Calculated properties

At the PBEsol level, the (100) surface of Na2CdSiSe4 (I-4) (6.7 Å film) shows an avg. NN distance r_NN of 2.454 Å, a z_max − z_min of the slab's atomic positions of 5.923 Å and a shortest interatomic distance d_min of 2.218 Å.

At the r2SCAN level, the (100) surface of Ag8As (I4/mmm) (13.0 Å film) shows an avg. NN distance r_NN of 2.816 Å, a z_max − z_min of the slab's atomic positions of 11.47 Å and a shortest interatomic distance d_min of 2.678 Å.

At the r2SCAN level, the (100) surface of BaAlSiF (P4/nmm) (4.2 Å film) shows an avg. NN distance r_NN of 2.490 Å, a z_max − z_min of the slab's atomic positions of 2.486 Å and a shortest interatomic distance d_min of 2.467 Å.

At the HSE06 level, the (10-10) surface of Al3As2Sb (P6_3mc) (7.1 Å film) shows an avg. NN distance r_NN of 2.458 Å, a z_max − z_min of the slab's atomic positions of 5.492 Å and a shortest interatomic distance d_min of 2.361 Å.